Simulation summary

formula; symmetry; system; method; remark; result
zinc-blende GaAs; F-43m; Ga on As's site next to N on As's site, charge +1, spin 1/2, about C1 symmetry, nucleus: As with 4 Ga at 2.45 to 2.47 Å, 3.83 Å from the atom with the most spin; PBEsol on HSE06 geometries; "the isotropic part lacks core polarization; in a test radical the isotropic part was over 25% off the all-electron value"; "isotropic hyperfine coupling to arsenic-75 26.6 MHz; ⁷⁵As anisotropic hyperfine constant b (A∥ = a + 2b) 14.8 MHz"
Ru(0001), with a quarter layer of O in hcp hollows (2×2); -; band of the up-and-down vibration of H bonded to three Ru (2 modes per cell) at the reacting site after the step H2 → H* + H* (H2 dissociates at a bond to H), 1.0 nm² cell; PBEsol; "such values missed their lab check in r2SCAN+rVV10; the product may have lower forms"; intensity-weighted centroid of the harmonic frequencies 1178 cm^-1
wet-etch step in which HF in water breaks the Zr-O bond of the ZrO2 cluster model Zr(OH)2F-OZr(OH)3; -; 3 additional explicit waters, etchant concentration 1 mol/L, via initial coordination of the entering group to the metal; ωB97M-V/C-PCM//B3LYP-D4; "this method missed its lab check; includes the metal's uptake of water; the metal may hold too few waters; forms with a further bridge, which can be much lower, were left out"; "G(TS1) − G(separated reactants) for Zr–F formation at 25 °C -96.1 kJ mol⁻¹; free energy of intermediate 1 (bond not yet cleaved, new ligand other than water bound to the metal) at 25 °C with respect to the separated reactants -181.2 kJ mol⁻¹; relative Gibbs energy of TS2 (2 H transfers, 25 °C, separated reactants = 0) -117.0 kJ mol⁻¹; Gibbs free energy of the second intermediate (bond intact, new non-water ligand on the metal) relative to the separated reactants at 25 °C -183.3 kJ mol⁻¹; Gibbs free energy change from the isolated reactants to transition state 3 (zirconium–oxygen bond scission) at 25 °C -122.9 kJ mol⁻¹"
Rh(111) (clean); -; "band of the in-plane vibration of H bonded to three Rh (the lower in wavenumber of 2 such; one mode per cell) at the reacting site before the step NMe2* + H* → HNMe2 (earlier: HNMe2 dissociates at a bond to H), in-plane cell area of 1.0 nm²"; r²SCAN+rVV10; such values missed their lab check in r2SCAN+rVV10; "harmonic frequency ω 731 cm^-1; vibrational wavenumber in the harmonic approximation with hydrogen exchanged for deuterium 517 cm^-1"
β-Si3N4(0001), surface coverage 6.0 NH2 nm⁻² and 6.0 NH nm⁻²; -; "reaction N-SiH2(NEt2)* + NH2 → N-SiH(NH2)(NEt2)* + H (ligand's substitution by a radical; following N-H* + SiH2(NEt2)2 → N-SiH2(NEt2)* + HNEt2; the grafted Si is bonded to one NH of the surface), A = 1.50 nm² per surface cell"; transition-state theory on HSE06-D3(BJ)//r²SCAN+rVV10 with a CCSD(T) cluster correction; "not checked against measurements; a barrierless path may exist; a higher saddle may lie on the way; a lower path may exist"; "log₁₀ of the rate of crossing the barrier from the gas, per free site, in s⁻¹, at p = 1 Torr and T = 100 °C -1.5; log₁₀ of the rate of crossing the barrier from the gas, per free site, in s⁻¹, at p = 1 Torr and T = 200 °C -0.6; log₁₀ of the rate of crossing the barrier from the gas, per free site, in s⁻¹, at p = 1 Torr and T = 300 °C -0.1; log₁₀ of the rate of crossing the barrier from the gas, per free site, in s⁻¹, at p = 1 Torr and T = 400 °C 0.3"
corundum (Al2O3); -; La_Al–Y_Al center, charge +1, spin 1/2, about C1 symmetry, nucleus: Y with 10 O at 2.02 to 3.06 Å, part of the defect, 2.51 Å from the atom with the most spin; PBEsol on HSE06 geometries; -; integrated spin magnetization in the atom's Voronoi volume -0.004 electrons
F⁻-mediated oxidation of the Si-Si linkage of cluster SiH(SiH3)(OH)-SiH3 (silicon model) by H2O2 in H2O; -; microsolvated by 3 additional waters, 1 M etchant with its components preassociated, oxidation via a stepwise route; LC-ωPBE-D3(BJ)/SMD//B3LYP-D4; this method missed its lab check; "overall free-energy barrier ΔG‡ (25 °C, largest climb from the reactants or any earlier minimum) 94.3 kJ mol⁻¹; per-bond log10 TST rate (rate in s⁻¹) for 1 M preassociated etchant at T = 25 °C -3.7"
the aqueous cleavage of the Si-C bond of Si(OH)F2-CH2SiH3 (a cluster model of SiC or SiCO) by NH2O⁻; -; 3 further explicit waters, etchant at 1 mol/L, associative path; PBE0-D3(BJ)/SMD//B3LYP-D4; this method missed its lab check; "Gibbs energy of activation at 25 °C taken as the largest increase from the reactants or any preceding minimum on or off the reaction path 113.9 kJ mol⁻¹; log₁₀(k_TST/s⁻¹) per bond (25 °C, [etchant] = 1 M) -7.2"
Co2Si; Pnma, orthorhombic; randomly distributed substitutional Co on Si sites, 36% of Si sites or 12.0 defects per 100 total sites, initial magnetic moments parallel; LDA on PBEsol geometries; any ferromagnetism of this host is weak, and may not be real; "site-averaged absolute magnetic moment 0.73 Bohr magnetons; highest absolute value of the atom-resolved magnetic moments mi 1.64 Bohr magnetons"
non-crystalline In-Ga oxide of metal composition In:Ga = 1:1; -; "O atom (bonded to 3 Ga; 3.23 Å from the defect) at an O vacancy with one H 3.0 Å away (charge +1; as H on metal; the missing O was bonded to 2 In and 2 Ga; the metals nearest to the vacant site are In at 2.2 Å, Ga at 2.4 Å, Ga at 2.4 Å, In at 2.8 Å and Ga at 3.4 Å)"; r²SCAN; "such values missed their lab check; a learned potential made the glass"; "¹⁷O QCC (C_Q) 5.16 MHz; electric field gradient asymmetry parameter 0.40"
RuO2; P4_2/mnm, tetragonal; nitrogen trapped by the oxygen vacancy; r²SCAN+rVV10 on rescaled r²SCAN geometries; "not checked against measurements; run without spin, though r2SCAN would give the crystal moments"; "log₁₀(N_vac/N_host) for a trapped N fraction of 0.5 at T = 100 °C -73.8; log₁₀(N_vac/N_host) for a trapped N fraction of 0.5 at T = 400 °C -40.7; log₁₀(N_vac/N_host) for a trapped N fraction of 0.5 at T = 800 °C -25.4"
rutile MgF2; P4_2/mnm, tetragonal; Pb_Mg, atoms exchanged with reservoirs of the pure elements; HSE06; not checked against measurements; "E_form (EF at midgap) 5.79 eV; energetically most favorable charge state, Fermi level halfway between VBM and CBM 0.00 e; E_form at the VBM (q = +2) 0.55 eV; E_form at the VBM (q = +1) 2.88 eV; E_form at the VBM (q = 0) 5.79 eV; E_form at the VBM (q = -1) 14.97 eV"
w-AlN; -; Os_Al, μ_tot(q = 0) = 1 μB, μ_tot(q = -1) = 2 μB; r²SCAN; such values missed their lab check; "ΔE_rel at q = 0, initial geometry q = -1 0.66 eV; S (q = 0, from the q = -1 geometry) 9.5; effective phonon energy ħΩ in charge state 0, along the 0/-1 configuration coordinate 60 meV; ΔE_rel at q = -1, initial geometry q = 0 0.66 eV; S (q = -1, from the q = 0 geometry) 9.8; effective phonon energy ħΩ in charge state -1, along the 0/-1 configuration coordinate 57 meV"
protolytic elimination of CH4 from SiH(CH3)3 + CH3SH to form SiH(CH3)2(SCH3) in the gas phase; -; -; PW6B95-D3(BJ)//ωB97X-D3(BJ); the same calculation in ωB97M-V missed its lab check on activation energies; 298 K activation enthalpy for the singlet channel measured from the separated-reactant asymptote 208.0 kJ mol⁻¹
zinc-blende ZnS(110) with H2S at 1:1 to the top-layer Zn, one third of it dissociated into SH and H; -; etch step *Zn + *SH + HF(g) + HF(g) → *Zn-F + HF(g) + H2S(g) (HF turning SH into H2S, with a second HF as the proton's relay), surface area of 1.22 nm² per cell; r²SCAN+rVV10; "not checked against measurements; a lower path may exist; the products lie above the transition state; the reference surface relaxed to a lower form; the saddle covers only part of the step"; "barrier height measured from the adsorbed state 0.76 eV; transition-state energy vs. reactants at infinite separation -0.28 eV"
low quartz (SiO2); -; Mg_Si–Cu_i center, charge +2, spin 3/2, about C1 symmetry, nucleus: Cu with 3 O at 1.85 to 1.94 Å, part of the defect, 3.95 Å from the atom with the most spin; DD-PBE0 on HSE06 geometries; not checked against measurements; CQ(⁶³Cu) 92.1 MHz